Compound & Symmetry & Method & R at λ = 450 nm [%] & R at λ = 550 nm [%] & R at λ = 633 nm [%] & R at λ = 650 nm [%] \\
\hline
Sc$_{4}$BiP$_{3}$ & P6$_{3}$/mmc, #194 & DFT-r2SCAN & 41 & 43 & 43 & 44 \\
Fe$_{2}$RuSi & Pmmm, #47 & DFT-r2SCAN & 55 & 58 & 60 & 60 \\
ZrWB$_{2}$ & Amm2, #38 & DFT-r2SCAN & 46 & 53 & 56 & 57 \\
La$_{8}$PdGa$_{2}$ & C2/m, #12 & DFT-r2SCAN & 62 & 65 & 64 & 64 \\
Hf$_{2}$Ru$_{3}$In & P4/mmm, #123 & DFT-r2SCAN & 48 & 48 & 46 & 46 \\
CaMg5Rh2 & Immm & DFT-r2SCAN & 53 & 63 & 68 & 68 \\
Ca$_{2}$Ag$_{3}$Al & P6$_{3}$/mmc, #194 & DFT-r2SCAN & 63 & 70 & 71 & 68 \\
SrAgZnSn$_{2}$ & I-4m2, #119 & DFT-r2SCAN & 56 & 50 & 48 & 48 \\
Y5PtS4 & I4/mmm & DFT-r2SCAN & 19 & 40 & 57 & 60 \\
HfCuZn$_{2}$ & Cmcm, #63 & DFT-r2SCAN & 43 & 49 & 54 & 55 \\
ScSi & Pnma, #62 & DFT-r2SCAN & 42 & 43 & 45 & 45 \\
Ca$_{6}$Mg$_{5}$Ga & Immm, #71 & DFT-r2SCAN & 58 & 63 & 60 & 60 \\
Sc2Ni2Zn3 & C2/m & DFT-r2SCAN & 51 & 55 & 61 & 62 \\
LaIr2GaSi & P4/nmm & DFT-r2SCAN & 48 & 47 & 48 & 50 \\
TaRh$_{2}$Te$_{6}$ & C2/m, #12 & r²SCAN+rVV10 & 48 & 47 & 49 & 49 \\
YPdAg$_{2}$ & Cmcm, #63 & DFT-r2SCAN & 45 & 53 & 59 & 61 \\
Au$_{8}$In$_{2}$Sb & C2/m, #12 & DFT-r2SCAN & 68 & 72 & 72 & 72 \\
CsTl$_{2}$Br$_{4}$ & Cmcm, #63 & r²SCAN+rVV10 & 8 & 16 & 17 & 16 \\
Pt$_{2}$Cu$_{3}$Ga & Pmm2, #25 & DFT-r2SCAN & 53 & 60 & 61 & 61 \\
HfPTe & Immm, #71 & DFT-r2SCAN & 40 & 39 & 38 & 38 \\
SrPd & Cmcm & DFT-r2SCAN & 43 & 44 & 46 & 47 \\
Ta$_{3}$WIr$_{4}$ & Pmmm, #47 & DFT-r2SCAN & 56 & 49 & 45 & 44 \\
L12 YTl$_{3}$ & - & DFT-r2SCAN & 65 & 72 & 75 & 75 \\
ScPt$_{5}$Al$_{2}$ & I4/mmm, #139 & DFT-r2SCAN & 57 & 54 & 50 & 49 \\
Ca$_{2}$NiZn$_{7}$ & P-4m2, #115 & DFT-r2SCAN & 70 & 72 & 75 & 76 \\
Ag2ZrAl & Fm-3m & DFT-r2SCAN & 43 & 40 & 48 & 49 \\
Zr2Pd9Ga & P4/mmm & DFT-r2SCAN & 62 & 62 & 61 & 60 \\
Zr$_{2}$CN & R-3m, #166 & DFT-r2SCAN & 23 & 17 & 38 & 44 \\
Sc$_{2}$ZrGa & P4/mmm, #123 & DFT-r2SCAN & 48 & 53 & 59 & 60 \\
Ti$_{4}$MnCo & P4/mmm, #123 & DFT-r2SCAN & 50 & 55 & 56 & 57 \\
LaIr$_{3}$Ga$_{2}$ & P6/mmm, #191 & DFT-r2SCAN & 53 & 59 & 61 & 62 \\
Yb$_{4}$As$_{3}$ & I-43d, #220 & DFT-r2SCAN & 39 & 26 & 31 & 33 \\